DFT results

Task: estimate the DFT (PBEsol) result for RbLi2BiBr3Cl3 (P1) (remark: doubtful).
Answer: hole mass (harmonic mean over directions) 2.537 m_e